Simulation summary

With HSE06, we obtain for Ba8ZnGa2(110) surface (space group C2/m, No. 12) (16.4 Å film) an electronic density of states near the Fermi level (within about 0.2 eV) of 0.764 states/eV per atom.
Calculations on Ti4IrRh (space group P4/mmm, No. 123) with SG4 yield an electronic density of states near the Fermi level (within about 0.2 eV) of 0.435 states/eV per atom.
With r2SCAN+D3(BJ), we obtain for the (110) surface of MgYPdAg (space group F-43m) (16.8 Å film) an electronic density of states near the Fermi level (within about 0.2 eV) of 0.621 states/eV per atom.
Calculations on a thin film exposing the (100) face of Ba3Sr2Pt (about 9 Å thick (on the ordered crystal's own axes)) with HSE06 yield an electronic density of states near the Fermi level (within about 0.2 eV) of 0.750 states/eV per atom.
Calculations on Ru2Co3 (space group Immm, No. 71) with r2SCAN+rVV10 yield an electronic density of states near the Fermi level (within about 0.2 eV) of 0.844 states/eV per atom, a spin polarisation of the electronic states near the Fermi level of -41.54 % and a maximum spin magnetic moment on a single atom of 1.996 Bohr magnetons.
With vdW-DF, we obtain for CaRh2GaGe(100) surface (space group P4/nmm, No. 129) (8.3 Å film) an electronic density of states near the Fermi level (within about 0.2 eV) of 0.456 states/eV per atom.
Calculations on Mg7In2 (space group P-31m, No. 162) with OFR2 (remark: doubtful) yield an electronic density of states near the Fermi level (within about 0.2 eV) of 0.335 states/eV per atom.
Calculations on NdTlSe2 (space group R-3m, No. 166) with PBEsol (remark: not the ground state) yield an electronic density of states near the Fermi level (within about 0.2 eV) of 1.424 states/eV per atom, an average electron speed at the Fermi level of 0.744 10⁵ m/s, a spin polarisation of the electronic states near the Fermi level of 98.92 % and a maximum spin magnetic moment on a single atom of 2.946 Bohr magnetons.
Calculations on LaNiAs2(100) surface (space group P4/nmm, No. 129) (7.9 Å film) with BLYP yield an electronic density of states near the Fermi level (within about 0.2 eV) of 0.767 states/eV per atom.
With HSE06, we obtain for Hf5Fe4Zn(110) surface (space group P4/mmm, No. 123) (4.4 Å film) an electronic density of states near the Fermi level (within about 0.2 eV) of 0.578 states/eV per atom.
Calculations on a thin film exposing the (11-20) face of Mg4PtPdGe2 (about 9 Å thick) with AM05 yield an electronic density of states near the Fermi level (within about 0.2 eV) of 0.224 states/eV per atom.
With rMS-RPBEl, we obtain for ZnAl3(110) surface (space group P4/mmm, No. 123) (10.0 Å film) (remark: doubtful) an electronic density of states near the Fermi level (within about 0.2 eV) of 0.338 states/eV per atom.